Computed values

| Compound | Case | Method | Remark | Result |
|---|---|---|---|---|
| saddle-point configuration for an inward B hop at the Si-terminated NiSi$_{2}$(111) surface | 2.0 B atoms/nm², between its most stable site on the surface and that up to 2.58 Å deep | rev-vdW-DF2 | the saddle leads to a state with a displaced host atom | maximum host-atom displacement Δr$_{max}$ 1.43 Å; host deformation energy 2.70 eV |
| subsurface interstitial F in stepped Ir(211) | the most weakly bound atom of an adsorbed layer of 9.6 F atoms/nm² (7 per cell), with the others left on the surface, most stable site 2.15 to 4.3 Å deep | rev-vdW-DF2 | - | maximum displacement of a substrate atom due to all F atoms in the supercell 0.67 Å; host deformation energy E$_{def}$ (per cell, all F atoms combined) 4.10 eV |
| O occupying an interstitial site under the Si-terminated (021) face of C49-TiSi$_{2}$ | axes a < c < b, the most weakly bound atom of an adsorbed layer of 4.9 O atoms/nm² (4 per cell), with the others left on the surface, most stable site up to 2.37 Å deep | rev-vdW-DF2 | the real surface would probably be partly covered by its own adatoms | maximum displacement of a substrate atom due to all O atoms in the supercell 0.80 Å; host deformation energy E$_{def}$ (per cell, all O atoms combined) 3.10 eV |
| saddle point for P migration into the Si/Ti-terminated (0001) surface of Ti$_{5}$Si$_{3}$ | 2.1 P atoms/nm², between its most stable site on the surface and that up to 2.15 Å deep | rev-vdW-DF2 | - | maximum host-atom displacement Δr$_{max}$ 0.59 Å; host deformation energy 1.51 eV |
| O adsorbed on Pd(111) | the most weakly bound atom of an adsorbed layer of 5.0 O atoms/nm² (3 per cell), with the others left on the surface, most stable site | rev-vdW-DF2 | - | maximum displacement of a substrate atom due to all O atoms in the supercell 0.05 Å; host deformation energy E$_{def}$ (per cell, all O atoms combined) 0.06 eV |